Computed values

[LDA] Y₃SiN (Pm3̄m), lattice fixed to that of Y₃GeN: density of states N(E) averaged over approximately EF ± 0.2 eV = 0.555 states/eV per atom
[HSE] Heusler MnCo₂Ge, ε_biax = -0.8% in the (001) plane: density of states N(E) averaged over approximately EF ± 0.2 eV = 0.356 states/eV per atom, degree of spin polarisation around EF = -5.68 %, largest local magnetic moment (spin contribution) = 3.583 μ_B; vs measured: unstrained MnCo2Ge (L21, Fm-3m): ordered moment 3.6 μB (for Mn)
[r2SCAN+rVV10] SrRu₂Ga₅ (Immm), under +4.5% shear between [010] and [100]: density of states N(E) averaged over approximately EF ± 0.2 eV = 0.507 states/eV per atom
[GGA-PBEsol] Ti₂TaCu (I4/mmm): density of states N(E) averaged over approximately EF ± 0.2 eV = 0.879 states/eV per atom
[r²SCAN] TaV2N3 (R32): density of states N(E) averaged over approximately EF ± 0.2 eV = 0.075 states/eV per atom, Hill shear modulus = 254.1 GPa, E_Hill = 613.9 GPa, single-crystal elastic constant C11 = 642.0 GPa, single-crystal elastic constant C12 = 210.9 GPa, single-crystal elastic constant C13 = 138.8 GPa
[r2SCAN+rVV10] Re₃Se₂Te₄ (P6̄m2): density of states N(E) averaged over approximately EF ± 0.2 eV = 0.492 states/eV per atom, degree of spin polarisation around EF = 71.39 %, largest local magnetic moment (spin contribution) = 0.904 μ_B
[PBEsol+SOC] Fe3Pt2Ni (C2/m), at 9 GPa: density of states N(E) averaged over approximately EF ± 0.2 eV = 0.746 states/eV per atom, largest local magnetic moment (spin contribution) = 2.690 μ_B, maximum absolute local orbital moment = 0.058 μ_B
[GGA-PBEsol] HfAu5Zn4 (P4/mmm), -2% biaxial strain in the (001) plane: density of states N(E) averaged over approximately EF ± 0.2 eV = 0.371 states/eV per atom, mean in-plane stress (negative in compression) = -1.971 GPa